Computed values

| Formula | System | Method | Remark | Net spin on the atom (in its Voronoi cell) [electrons] |
|---|---|---|---|---|
| Si | substitutional iridium, charge 0, spin 1/2, about C3v symmetry, nucleus: Ir with 4 Si at 2.31 to 2.34 Å, part of the defect and with the most spin | PBEsol on HSE06 geometries | - | 0.159 |
| 4H-SiC | oxygen–hydrogen defect pair (Oᵢ–Hᵢ), 4H polytype, charge 0, spin 1/2, about C1 symmetry, nucleus: C with 4 Si at 1.83 to 1.87 Å, 1.83 Å from the atom with the most spin | r2SCAN on HSE06 geometries | this charge is never the stable one | 0.026 |